First-principles data

Within r2SCAN, tetragonal CaPd₅Sn (space group P4/mmm, tetragonal) is found to have a hyperbolic spectral bandwidth Δ(ħω) of 0.00 eV and a mean interband ε″ (800–2500 nm) of 23.
Within r2SCAN, tetragonal Sc₃MgAg₂ (space group P4/mmm, tetragonal) is found to have a hyperbolic spectral bandwidth Δ(ħω) of 0.00 eV and a mean interband ε″ (800–2500 nm) of 20.